DFT results

Ti3Si (Cmcm), As substituting for Si, 1 in 8 | WC | density of states within about 0.4 eV of the Fermi energy: 1.080 states/eV per atom